Computed values

When a surface Zn atom (bonded to 3 O, and to O of the adsorbate; level with the adsorbate-free surface's top heavy atom; one of 4 alike) beside the adsorbed product of the step Ti(OiPr)4 → Ti(OiPr)3* + OiPr* on bare wurtzite ZnO(10-10) (coverage 0.75 per nm²) is calculated with HSE06 ΔSCF on r2SCAN+rVV10 geometries (remark: its lab check passed, but had no case like this; the product may have lower forms), the Zn 2p3/2 BE shift from the substrate signal is 0.18 eV.